Calculated properties

We ran r2SCAN+rVV10 on Rb3Br2Cl (P-3m1) and found that its E_form is -2.08 eV/atom.